Calculated properties

formula & space group & system & method & result \\
\hline
orthorhombic ordered In0.4Ga0.6P0.4As0.6 & Imm2 & - & HSE06 & lattice constant a 4.058 Å; lattice constant b 4.077 Å; lattice constant c 28.99 Å; density 5.024 g/cm³; mean distance to the nearest neighbour 2.460 Å; shortest distance from Ga to its first shell of neighbours 2.410 Å \\
RbAu2SbSe4 & I222 & at 1.5 GPa & HSE06 & lattice constant a 6.622 Å; lattice constant b 8.323 Å; lattice constant c 8.833 Å; density 6.256 g/cm³; mean distance to the nearest neighbour 2.582 Å; mean distance from the Sb site to its 4 nearest neighbours 2.503 Å \\